SrGaGeH [P3m1] (ε_biax = +0.5% in the (0001) plane) was studied in DFT (PBEsol), where its lattice constant a equals 4.219 Å, its lattice parameter c equals 4.840 Å, its mass density equals 5.141 g cm⁻³, its average distance from each atom to its closest neighbor equals 2.115 Å, its shortest H–X distance (X in the first shell) equals 1.745 Å and its longest H bond length in the first coordination shell equals 1.745 Å. Within r2SCAN meta-GGA, TaSiC2 [P3m1] is found to have a lattice constant a of 3.208 Å, a lattice parameter c of 5.518 Å, a mass density of 7.868 g cm⁻³ and an average distance from each atom to its closest neighbor of 1.959 Å. TiTaNbAl5 [P4/mmm] was studied in r2SCAN meta-GGA, where its lattice constant a equals 3.945 Å, its lattice parameter c equals 8.285 Å, its mass density equals 5.881 g cm⁻³ and its average distance from each atom to its closest neighbor equals 2.790 Å. Within PET-OMAD-S (machine-learned potential), Au2AgIn [P3m1] is found to have an E_form of 0.0 eV atom⁻¹.